NpLiRb2Cl6 (Fm-3m) / r²SCAN+rVV10 / first-neighbor distance r(Li–Cl) 2.51 angstrom / first-neighbor distance r(Np–Cl) 2.71 angstrom / first-neighbor distance r(Rb–Cl) 3.69 angstrom
GaNiV (I4mm) / r²SCAN / EFG tensor eigenvalue Vzz for V 2.19 ×10²¹ V/m² / EFG asymmetry (V) 0.28 / V quadrupolar coupling magnitude 2.76 MHz / maximum vanadium nuclear quadrupole resonance (NQR) frequency 0.586 MHz / EFG tensor eigenvalue Vzz for Ni -0.67 ×10²¹ V/m² / EFG asymmetry (Ni) 0.07
YCo5P2 (Immm) / r²SCAN / net magnetization 0.00 μ_B/atom
Zn2Cu3La (Cmmm) / r²SCAN / interband contribution to ε2 at 3 eV 8.9 / interband contribution to ε2 at 5 eV 7.8
AlZn2MgLa (I-4m2) / r²SCAN / ratio of absorption cross-section to particle volume for a small sphere suspended in water at wavelengths of 400 to 700 nm 16 μm²/μm³ / ratio of absorption cross-section to particle volume for a small sphere suspended in water at wavelengths of 700 to 1350 nm 5.7 μm²/μm³
Cu5Pt4Co (P-1) / r²SCAN / formation enthalpy -0.14 eV atom⁻¹
PbMgEu (Pnma) / r²SCAN / mean net atomic charge of Eu from Bader analysis 1.20 e / mean net atomic charge of Mg from Bader analysis 1.35 e / mean net atomic charge of Pb from Bader analysis -2.55 e
SrVO3 (P21/m) / r²SCAN+U / 46 component of the elastic stiffness tensor in Voigt notation -0.5 GPa
MgAgAsO4 (I-4) / r²SCAN / mean net atomic charge of Ag from Bader analysis 0.68 e / mean net atomic charge of Mg from Bader analysis 1.76 e / mean net atomic charge of As from Bader analysis 2.83 e / mean net atomic charge of O from Bader analysis -1.32 e
Pu2PaK3Se6 (C2/m) / r²SCAN+rVV10 / μ_Pa 1.10 μB / μ_Pu 5.10 μB
U2ClF6 (C2/m) / r²SCAN+U / calculated minimum direct band gap 0.11 eV / calculated band gap with SOC 0.06 eV
Ta2TiBa3O9 (P-1) / r²SCAN+U / DOS(EF) 0.035 per eV per atom
Zn6AuCu5 (Cmmm) / r²SCAN / interband contribution to ε2 at 0.5 eV 59 / interband contribution to ε2 at 0.75 eV 15 / interband contribution to ε2 at 1 eV 6.1 / interband contribution to ε2 at 1.25 eV 3.0 / interband contribution to ε2 at 1.5 eV 1.8 / interband contribution to ε2 at 2 eV 5.5
NiPdAu2O4 (C2/m) / r²SCAN+U / mean Bader atomic volume of nickel 8.7 Å^3 / mean Bader atomic volume of palladium 11.2 Å^3 / mean Bader atomic volume of gold 19.4 Å^3 / mean Bader atomic volume of oxygen 10.3 Å^3
CuMnHf4 (P4/mmm) / r²SCAN / N(EF) with SOC 0.69 per eV per atom / cohesive energy with SOC 5.28 eV atom⁻¹
CeLiPo2 (R-3m) / r²SCAN+rVV10 / effective mass of conduction electrons within the a–b plane 11 m_0 / electron m* (∥ c) 21 m_0
Sc2Ba2Si2O (I4/mmm) / r²SCAN+rVV10 / Ba 5d PDOS at EF (states/eV/Ba atom) 0.017 / Sc 3d PDOS at EF (states/eV/Sc atom) 0.008 / Si 3p PDOS at EF (states/eV/Si atom) 0.021 / O 2p PDOS at EF (states/eV/O atom) 0.002
AgCrS2O8 (C2/m) / r²SCAN+U / B/G 1.90 / longitudinal elastic wave velocity (vl) 4.80 km s⁻¹ / shear-wave speed cs 2.67 km s⁻¹ / average sound velocity 2.98 km s⁻¹ / ΘD 382 K / κ_min 1.1 W/mK
PtZr2 (Pnma) / r²SCAN / unscreened intraband plasma energy 2.02 eV / minimum Drude plasma frequency over polarization directions 1.56 eV / ħω of the lowest plasmon 14.61 eV / opaque-surface solar absorptance α_sol 45 % / daylight transmittance of a 10 nm film 25 % / hyperbolic bandwidth 0.00 eV
PtNi8Ca3 (R-3m) / r²SCAN + SOC / orbital magnetic moment of platinum with spins along c 0.019 μB / orbital moment μL of Pt for spins parallel to the a axis 0.021 μB
Ga4RhSr (Pmma) / r²SCAN / Sr 4d PDOS at EF (states/eV/Sr atom) 0.21 / Rh 4d PDOS at EF (states/eV/Rh atom) 0.24 / Ga 4s PDOS at EF (states/eV/Ga atom) 0.031 / Ga 4p PDOS at EF (states/eV/Ga atom) 0.23
Pt6Cu5Ga (Immm) / r²SCAN / mean Bader atomic volume of platinum 17.2 Å^3 / mean Bader atomic volume of copper 10.1 Å^3 / mean Bader atomic volume of gallium 9.9 Å^3
Au2BaF12 (P-43m) / r²SCAN / formation enthalpy -1.68 eV atom⁻¹
RbSbTeO6 (P312) / r²SCAN / formation enthalpy -1.49 eV atom⁻¹